Computed values

Within r2SCAN+rVV10, monoclinic Ba3Pa2PuAs6 [C2/m] is found to have an occupation n_5f per Pu atom of 5.3, a band center ε_5f − EF of occupied Pu states of -1.22 eV, an occupation n_4s per As atom of 1.5, a band center ε_4s − EF of occupied As states of -10.30 eV, an occupation n_4p per As atom of 4.0 and a band center ε_4p − EF of occupied As states of -2.37 eV. NaYCr2O8 [I-4m2] was studied in r2SCAN meta-GGA, where its occupation n_4d per Y atom equals 1.1, its occupied Y 4d band centre relative to the VBM equals -2.78 eV, its occupation n_3d per Cr atom equals 3.9, its occupied Cr 3d band centre relative to the VBM equals -3.69 eV, its occupation n_2p per O atom equals 4.7 and its occupied O 2p band centre relative to the VBM equals -2.06 eV. La3InAl2 [P-3m1] was studied in r2SCAN meta-GGA, where its occupation n_5p per In atom equals 1.9, its band center ε_5p − EF of occupied In states equals -1.53 eV, its occupation n_3p per Al atom equals 1.9 and its band center ε_3p − EF of occupied Al states equals -1.46 eV. Within r2SCAN meta-GGA, monoclinic LaMoO4Br [Pc] is found to have an occupation n_2p per O atom of 4.7, an occupied O 2p band centre relative to the VBM of -3.39 eV, an occupation n_4p per Br atom of 5.4 and an occupied Br 4p band centre relative to the VBM of -1.51 eV.